DFT results

At the r²SCAN level, ReCo8(2 1 1) [I4/mmm] shows a surface energy σ of 2.77 J m⁻².

At the r²SCAN level, Ti3C(0001) [R-3m] shows a surface energy σ of 2.04 J m⁻².

According to r²SCAN, ordered Ta0.5Nb0.5C(10-11) [P63/mmc] has a surface energy σ of 2.51 J m⁻².

According to r²SCAN, Mg2TiO4(0 0 1) [P2/c] (remark: may be polar) has a surface energy σ of 1.90 J m⁻².

According to r²SCAN, the (112) surface of CeGe7O16 [C2] (remark: perhaps lowered by a distortion) has a surface energy σ of 0.65 J m⁻².

At the r²SCAN level, BaCdSe2(1 0 0) [Pnma] shows a surface energy σ of 0.50 J m⁻².

At the r²SCAN level, Zr3Ir4(11-20) [R-3] shows a surface energy σ of 1.98 J m⁻².

According to r²SCAN, ScNi3Cu2(10-11) [R3m] (spin-unpolarized) has a surface energy σ of 2.00 J m⁻².

At the r²SCAN level, AcNiC2(1 0 -1) [Cc] (spin-unpolarized) shows a surface energy σ of 0.93 J m⁻².

At the r²SCAN level, TiWC2(10-13) [P63/mmc] shows a surface energy σ of 3.15 J m⁻².

At the r²SCAN level, NiGa16TiSn6O40(0 0 1) [P1] (spin-unpolarized) (remark: may be polar) shows a surface energy σ of 1.13 J m⁻².

According to r²SCAN, the (100) surface of Bi2Ti2O7 [P41212] has a surface energy σ of 0.69 J m⁻².

At the r²SCAN level, ZnGaF5(0 0 1) [C2/c] (remark: may be polar) shows a surface energy σ of 0.96 J m⁻².

According to r2SCAN+rVV10, HgXe35(10-13) [P-6m2] has a surface energy σ of 0.07 J m⁻².

At the r²SCAN level, TlAg12Ga5B6O24(0 1 0) [C2] shows a surface energy σ of 1.12 J m⁻².

At the r²SCAN level, Zn16PdHf15O48(11-20) [R3] shows a surface energy σ of 1.63 J m⁻².

According to r²SCAN, the (110) surface of Cs2Ba4CuZn4Ge4Si25 [I-4] has a surface energy σ of 0.94 J m⁻².

According to r²SCAN, the (100) surface of SrHf2O5 [Amm2] has a surface energy σ of 1.17 J m⁻².

Experiment gives Cr (bcc, Im-3m) a mean surface energy of 2.2 J/m². At the r²SCAN level, bcc Cr(3 1 0) shows a surface energy σ of 2.67 J m⁻².

At the r2SCAN+rVV10 level, the (100) surface of K2PbSnBr2Cl4 [P21/c] shows a surface energy σ of 0.20 J m⁻².

At the r²SCAN level, MgBeSi2N4(1 0 2) [I-4] shows a surface energy σ of 2.40 J m⁻².

At the r2SCAN+rVV10 level, CdIn4As4Te(0 0 1) [C2/m] shows a surface energy σ of 0.37 J m⁻².

According to r²SCAN, the (110) surface of HfNbSi [I4/mmm] has a surface energy σ of 2.23 J m⁻².

According to r²SCAN, the (10-10) surface of Ca7BeMn8Te8O48 [P3] (remark: may be polar) has a surface energy σ of 1.40 J m⁻².